Computed values

formula; symmetry; system; experiment; functional; electron affinity χ [eV]
AlBN2; P3m1; (11-20) surface, 4.3 Å film; -; hybrid DFT (HSE06); 2.51
layered hexagonal aluminum nitride; P6_3/mmc; (10-10) facet, film 11.4 angstroms in thickness; AlN (phase not stated): electron affinity 1.9 eV (clean surface, approximate); DFT (r2SCAN); 2.44
GeSe2; -; neutral Ge vacancy in a sheet, 36-atom cell; -; hybrid DFT (HSE06); 4.40
MoSSe; P-3m1; 2D sheet, 2 layers thick; -; DFT (PBE); 3.71